First-principles data

At the PBEsol level, ordered Cd$_{0.5}$Zn$_{0.5}$S$_{0.75}$Se$_{0.25}$ (space group P3m1) (remark: doubtful) shows a static permittivity of 10.1.
According to PBEsol, lanthanum scandium iron oxide (La$_{2}$ScFeO$_{6}$) (space group R$\bar{3}$) (external pressure of 5 GPa) (remark: doubtful) has a volume of 11.5 Å³ per atom.
According to PBE, TiNiAl$_{2}$ intermetallic (space group I4/mmm) (uniaxial [001] strain of +4.5%, laterally clamped) has a lowest optical phonon at the zone centre (negative if imaginary) of 119.5 cm⁻¹.
According to PBE, CsSbF$_{6}$ (space group R$\bar{3}$) (remark: without LO-TO splitting) has a top optical phonon of 593 cm⁻¹.